We ran r²SCAN-D4//PBE0-D3(BJ) on the gas-phase reaction Al(N(CH3)2)Br2 → Al(N(CH3)2)Br + Br (remark: not checked against measurements) and found that its heat of reaction, ΔH, at 298 K is 414.7 kJ mol⁻¹. When the gas-phase reaction Cu(Me-amd) + H2O → Cu(OH) + HMe-amd (Me-amd: N,N'-dimethylacetamidinato) is calculated with ωB97M-V//PBE0-D3(BJ) (remark: not checked against measurements), the ΔrH(298 K) is 39.4 kJ mol⁻¹, the Gibbs energy change on reaction at 298 K and 1 bar is 35 kJ mol⁻¹, the Gibbs energy change on reaction at 500 K and 1 bar is 32 kJ mol⁻¹ and the Gibbs energy change on reaction at 700 K and 1 bar is 28 kJ mol⁻¹. We ran ωB97M-V//ωB97X-D3(BJ) on the gas-phase reaction NH3 + Si(O)(OSiH3)2 → Si(OH)(NH2)(OSiH3)2 (second reactant: a molecular model of a silanone, which is an Si=O; surface modeled: silica) (remark: not checked against measurements) and found that its reaction enthalpy ΔH$_{r}$ (298 K) is -256.4 kJ mol⁻¹, its Gibbs free energy change for the reaction at 100 °C and 1 bar is -204.0 kJ mol⁻¹, its Gibbs free energy change for the reaction at 200 °C and 1 bar is -190.3 kJ mol⁻¹, its Gibbs free energy change for the reaction at 300 °C and 1 bar is -177.0 kJ mol⁻¹ and its Gibbs free energy change for the reaction at 400 °C and 1 bar is -164.0 kJ mol⁻¹. We ran PBE0-D3(BJ) on the gas-phase reaction Se(NMe2)2 + NH3 → Se(NH2)(NMe2) + HNMe2 (remark: not checked against measurements) and found that its ΔrH(298 K) is 15.6 kJ mol⁻¹ and its reaction entropy at a temperature of 298 K and a pressure of 1 bar is 28 J/(mol K). When the gas-phase reaction CH3OH → HCHO + H2 is calculated with ωB97M(2)//PBE0-D3(BJ) (remark: not checked against measurements), the heat of reaction, ΔH, at 298 K is 93.5 kJ mol⁻¹. We ran CCSD(T)//PBE0-D3(BJ) on the gas-phase reaction RhCp(CO)2 + H2 → RhH(CO)2 + CpH (remark: not checked against measurements) and found that its ΔrH(298 K) is 188.2 kJ mol⁻¹. When the gas-phase reaction SbH2(OEt) → SbH3 + MeCHO is calculated with r²SCAN-D4//PBE0-D3(BJ) (remark: not checked against measurements), the ΔrH(298 K) is 66.1 kJ mol⁻¹. When the gas-phase reaction MoOF4 + Si(NH2)3 → MoF4 + Si(O)(NH2)3 (second reactant: a molecular model of a K centre, which is a threefold Si with an unpaired electron; surface modeled: silicon nitride) is calculated with r²SCAN-D4//ωB97X-D3(BJ) (remark: not checked against measurements; the pair has a much lower bound form, so the molecule may stay on the site instead), the reaction enthalpy ΔH$_{r}$ (298 K) is 113.7 kJ mol⁻¹.